* RbMgCoCl5 (C2/c): r2SCAN+U+rVV10 hole effective mass mh* at 4° from [100] 12 m_0, hole eff. mass (b direction) 14 m_0, hole effective mass at 4° from the c* axis 22 m_0